Calculated properties

Compound  System  Theory  Remark  E_des of the etch product [eV]
fluorinated α-Al₂O₃(0001) with 10.2 F/nm²  reaction AlI* + 2 F* → Al vacancy + AlF2I(g) at a top Al atom (originally bonded to 3 F and 3 O), on a reconstructed surface, cell area 1.37 nm²  ωB97M-V//r2SCAN+rVV10  not checked against measurements; the starting site has a lower form; the surface has many rebuilt forms, and lower ones may exist  4.70